Crystal; Space group; Case; Method; Remark; Result
Cl-adsorbed Si(100) (θ = 3.4 Cl/nm², clean starting surface: p(2×2), buckled dimers); -; surface unit cell of 1.18 nm²; rev-vdW-DF2//r²SCAN+rVV10; r2SCAN+rVV10 missed its lab check on level shifts; shift of the vacuum level from the unmodified surface, relative to the potential deep in the slab 0.47 eV
amorphous In-Zn oxide (In:Zn = 1:5); -; "interstitial H (charge 0; with a neutral H atom or a hole on O)"; r2SCAN; "not checked against measurements; a learned potential made the glass; such forms are almost never the stable ones; some sites aren't minima in HSE06; some sites ionize in HSE06"; "mean overall electron spin resonance rms line width due to In, Ga and H hyperfine structure across 10 sites 13.3 mT; lowest root-mean-square width of the overall ESR hyperfine envelope from In, Ga and H nuclei among 10 sites 8.3 mT; second-moment width √M_2 of the whole EPR spectrum from In, Ga and H hyperfine couplings (highest of 10 sites) 26.6 mT; site-to-site variability (1σ) of the overall EPR envelope width, taken as a standard deviation, from In, Ga and H hyperfine structure (10 sites) 5.6 mT"
TaCl5 adsorbed on bare cubic TaN(100), distorted; -; coverage 0.65 per nm², intact; r²SCAN+rVV10; "this method missed its lab check; the thin slab distorts; the surface is metastable, as it has a lower form"; electronic adsorption energy ΔE_ads, exothermic negative -5.77 eV
O/TiN(111) (1 ML in bulk-continuation N sites, 1/3 of the O present as OH); -; "Al atom (in C5H14AlO; bonded to O and 2 C, and to O of the surface) of reacted AlMe2(OiPr) (turned into C5H14AlO (with H from the slab, on O)), surface coverage 1.08 nm⁻²"; RPBE ΔSCF on r²SCAN+rVV10 geometries; "not checked against measurements; an idealized termination; other products may be lower; the hole is probably overscreened in this small cell"; core-level Al 2p3/2 binding-energy shift (relative to Al bonded to O and 2 C in gaseous AlMe2(OiPr), after adding the adsorbate-free surface's work function) -1.92 eV
Ti-substituted ZrO2 (monoclinic, P21/c) with a Ti cation fraction of 12.5%; -; in-plane cell vectors of the polar phase's (111) plane scaled by +2% biaxial strain, own orientation of lowest energy, one special quasi-random Zr28Ti4O64 cell; r²SCAN+rVV10; -; "average Z*_Born(Ti) 5.24 e; average Z*_Born(Zr) 5.37 e; average Z*_Born(O) -2.68 e"
gaseous GeF4(OH2)⁻; -; doublet, in loosely held pieces, anion of: aquatetrafluorogermanium; ωB97X-D3(BJ); -; "zero-point vibrational energy 0.882 eV; harmonic frequency of the softest vibrational mode 20 cm⁻¹; highest harmonic vibrational frequency 3841 cm⁻¹"
dissociative electron capture by gaseous TiHF to give TiH + F⁻; -; -; r²SCAN-D4//ωB97X-D3(BJ); not checked against measurements; thermochemical reaction threshold ΔE(0 K) 3.04 eV
pair of neutral Ca and Co atoms in vacuum; -; lowest-energy electronic solution found; scalar-relativistic r²SCAN; -; "highest occupied molecular orbital energy at a separation of 0.2 Å -4.48 eV; highest occupied molecular orbital energy at a separation of 0.25 Å -3.28 eV; highest occupied molecular orbital energy at a separation of 0.3 Å -4.11 eV; highest occupied molecular orbital energy at a separation of 0.35 Å -3.76 eV; highest occupied molecular orbital energy at a separation of 0.4 Å -3.66 eV; highest occupied molecular orbital energy at a separation of 0.45 Å -3.90 eV"
substrate-free HfO2 film with a thickness of 5 cation layers, cut parallel to the (111) plane of the polar Pca21 crystal; -; P ∥ c, 2 H2O(ads) per face, 45 Å² cell; r²SCAN+rVV10; not checked against measurements; bulk energy difference ΔE, parent phase minus monoclinic (P21/c) phase 44.8 meV per cation
h-BN; -; Li interstitial, chemical potentials referenced to the elemental phases; r²SCAN+rVV10 with HSE06 band edges; "a lower state may be missing; not checked against measurements"; "ΔH_f (E_F = E_VBM + E_g/2) -0.07 eV; most stable charge state with the Fermi level at midgap 1 e"
Cl atom elimination from GaClBr2 upon gas-phase electron capture to leave the GaBr2⁻ anion; -; -; r²SCAN-D4//ωB97X-D3(BJ); not checked against measurements; thermochemical reaction threshold ΔE(0 K) 1.00 eV
Al1 As1; -; O interstitial, at the energy minimum of the migration path; HSE06; "a rival form or path lies close; not checked against measurements"; "ΔV_rel (q = -2, E_F = E_V) 2.8 Å³; relaxation volume (charge state -2, electron reservoir at the CBM) 9.5 Å³"
Si1 Ti1; Pnma, No. 62; vacancies created by randomly removing Ti atoms, concentration 12% on the titanium sublattice, 6.2 per 100 sites overall; PBEsol; -; "typical nearest-neighbor distance d(Ti–Ti) 3.14 Å; typical separation of Ti from its nearest Si neighbour 2.53 Å; typical nearest-neighbor distance d(Si–Si) 2.37 Å"
the gas-phase dissociative ionization e⁻ + BF3(NH3) → BF2(NH3) + F⁺ + 2 e⁻; -; -; r²SCAN-D4//ωB97X-D3(BJ); not checked against measurements; thermochemical reaction threshold ΔE(0 K) 24.70 eV
added Mg atom in a-GeO2; -; charge 0 e, most stable site in each amorphous cell, cell-averaged; PBEsol on r²SCAN geometries; "not checked against measurements; a learned potential made the glass"; "formation energy in the Mg-rich limit (bulk Mg reference) -3.07 eV; solution energy relative to a free Mg atom -4.79 eV"
aqueous reaction of water with the SiGe model cluster SiH2(OH)-Ge(SiH3)3 that breaks the Si–Ge bond; -; +3 explicit H2O, pure H2O, associative; B3LYP-D4/C-PCM; "this method missed its lab check; ωB97M-V's barriers for Ge and SiGe are far above those from measured etch rates"; rise in G at 25 °C evaluated between the same two points as the ωB97M-V barrier 69.2 kJ mol⁻¹
amorphous InGaZnO4 with a low mass density of 5.53 g cm⁻³; -; "H atom (neighbours Zn at 1.75 Å (which has 4 O), In at 1.95 Å (5 O); nearest O at 2.62 and 2.65 Å) at interstitial H (charge -1; as H on metal; nearest metals Zn at 1.8 Å, In at 1.9 Å, Ga at 2.6 Å, Zn at 2.7 Å and Ga at 3.4 Å)"; HSE06 on r²SCAN geometries; "such values missed their lab check, which had only other elements; a learned potential made the glass; usually not the lowest form at this charge"; "²H quadrupole coupling constant C_Q 0.063 MHz; asymmetry parameter of the nuclear quadrupole interaction 0.09"
ferroelectric orthorhombic (Pca2_1) Hf0.5Zr0.5O2(001) sandwiched between short-circuited Si-terminated CoSi2(001) electrodes; -; cation-ordered alloy, 10 cation planes thick, fluorite-structured CoSi2 coherently strained to the film, sharp interfaces, no domain walls, polarization with respect to cubic fluorite; LDA on r²SCAN+rVV10 geometries; "the same calculation in r2SCAN+rVV10 missed its lab check; the electrode is strained by up to 5.1%; includes any change in the interface's bonding"; change in electron Schottky barrier height on polarization reversal (P away from minus toward the electrode) 0.02 eV
BBr3 on hydroxylated α-Al2O3(0001) with 15.3 bridging OH per nm²; -; adsorbed without dissociation, 0.73/nm²; r²SCAN+rVV10; a bond of the surface opens; "adsorbate charge state from Bader charge analysis (net charge, electron gain negative) 0.06 e; adsorption-induced vacuum level shift 1.31 eV"
hafnium replacing one host atom in the outermost plane of the rhodium (110) surface; -; -; r²SCAN+rVV10 on rescaled rev-vdW-DF2 geometries; the same calculation in rev-vdW-DF2 missed its lab check on pure metals; "E_sub (Hf replacing Rh, solid Hf and Rh as references) -2.95 eV; segregation energy E_seg with respect to the same type of site at a depth of 5.2 Å (negative if this site is favoured) -0.27 eV"
OH-terminated α-cristobalite SiO2(101) bearing 4.9 single Si–OH groups per square nanometer; -; "O atom (in C6H17HfN2O; bonded to H and Hf; accepting an H bond from O) of the adsorbed product of the step O-Hf(NEtMe)3* + H2O → O-Hf(NEtMe)2(OH)* + HNEtMe (earlier: Hf(NEtMe)4 binds at O-H and loses NEtMe as HNEtMe), surface coverage 0.61 nm⁻²"; r²SCAN on r²SCAN+rVV10 geometries; the product may have lower forms; "ground-state q_Bader(O) -1.30 e; net Bader charge of the core-ionized oxygen atom, core-hole charge included -0.78 e; increase in the adsorbate's Bader electron population with the core hole (an overestimate of the charge transfer) 0.13"
gaseous Co(EtCp)2; -; name: bis(ethylcyclopentadienyl)cobalt; B2GP-PLYP-D3(BJ)//ωB97X-D3(BJ); "this method's mean absolute error is over its lab check's limit; the double hybrid and the other functionals disagree"; adiabatic ionisation potential (AIP) 4.07 eV
Si in place of C close to the boundary between the SiO2 film and the 4H-SiC(11-20) substrate; -; 4H-SiC region, 3.7 Å from interface no. 2, 4 Si in the site's first coordination shell; HSE06; "one site in one model; shallow levels aren't counted; includes a wider rearrangement of the stack; its depth differs with its charge"; "favored charge state with the Fermi energy at the 4H-SiC VBM 4 e; stable charge q for a Fermi energy at the 4H-SiC conduction-band edge 0.00 e"
Mg dopant on the Al sublattice at the (11-20)-plane 180° domain wall in wurtzite AlN; -; armchair domain wall, defect charge -1, wall area per defect 107 Å², moving as a flat plane; LDA on r²SCAN+rVV10 geometries; "not checked against measurements; uncorrected for its images' field, which can attract the wall"; "easier-direction activation barrier for a domain-wall step across the defect 1.838 eV; barrier to the wall stepping through the defect in the less favorable direction 1.838 eV; overall DW propagation barrier across the defect site (easier direction) 1.975 eV; overall migration barrier of the domain wall past the defect in the harder direction 1.975 eV"
a shorted capacitor of polar (Pca21) HfO2 (001) between W-ended WN(0001) electrodes; -; 8 cation planes thick, NiAs-type WN strained to fit the film, abrupt single-domain model, polarization counted from cubic fluorite, planes counted from the interface that the polarization points away from; r²SCAN+rVV10; "not checked against measurements; the electrode is strained by up to 6.7%"; "polar cation–anion offset (out of plane, cation plane no. 2) 0.29 Å; polar cation–anion offset (out of plane, cation plane no. 3) 0.30 Å; polar cation–anion offset (out of plane, cation plane no. 4) 0.30 Å; polar cation–anion offset (out of plane, cation plane no. 5) 0.31 Å; polar cation–anion offset (out of plane, cation plane no. 6) 0.31 Å; polar cation–anion offset (out of plane, cation plane no. 7) 0.31 Å"
gas-phase reaction MoCp(allyl)(CO)2 + H2 → MoCpH(CO)2 + propene; -; -; ωB97M(2)//PBE0-D3(BJ); "not checked against measurements; oxidative addition wasn't searched"; single-step enthalpy barrier at 298 K from separated reactants 222.9 kJ mol⁻¹
(110) surface of ZnF2; -; reaction Zn* + 2 F* + HCl(g) → Zn vacancy + ZnFCl(g) + HF(g) at a top Zn atom (originally bonded to 5 F), surface unit cell of 1.65 nm²; ωB97M-V//r²SCAN+rVV10; r2SCAN+rVV10 missed its lab check on which materials etch; overall reaction energy per removed atom 3.17 eV
Ru(0001), with a quarter layer of O in hcp hollows (2×2); -; intact adsorbed NH3, coverage 0.99 per nm²; r²SCAN on r²SCAN+rVV10 geometries; -; work function Φ of the adsorbate/substrate system 4.39 eV
wurtzite ZnO; P63mc; Si on Zn's site next to a vacancy of Zn, charge +2, spin 1, about Cs symmetry, nucleus: O with 4 Zn at 1.95 to 1.98 Å, 3.03 Å from the atom with the most spin, mean of 2 alike; r²SCAN on HSE06 geometries; -; "e²qQ/h for ¹⁷O -0.72 MHz; spin-up minus spin-down electron count in the atom's Voronoi cell 0.043 electrons"
gaseous SnMe3(OH)⁺; -; doublet, cation of: hydroxotrimethyltin; ωB97X-D3(BJ); -; zero-point vibrational energy 3.260 eV
reaction VCl3(SH)(g) + e⁻ → VCl3(g) + SH⁻(g); -; -; r²SCAN-D4//ωB97X-D3(BJ); not checked against measurements; thermochemical reaction threshold ΔE(0 K) 0.42 eV
electron-induced loss of a singly charged iodine cation from gas-phase RuO2I2 leaving neutral RuO2I and 2 free electrons; -; -; r²SCAN-D4//ωB97X-D3(BJ); "not checked against measurements; includes a large, rough spin-orbit shift"; thermochemical reaction threshold ΔE(0 K) 12.09 eV